{"formula": "ordered Cd0.8Zn0.2Te", "sg": "I-4", "xc": "r2SCAN", "density [g/cm³]": 5.68, "signed distance to the hull of all other phases (positive above) [meV atom⁻¹]": 3, "cohesive energy of the solid [eV/atom]": 2.28}
{"formula": "Zr5TiN6", "sg": "C2/m", "xc": "PBEsol", "density [g/cm³]": 7.13, "signed distance to the hull of all other phases (positive above) [meV atom⁻¹]": 35, "electronic DOS g(EF) [per eV per atom]": 0.34}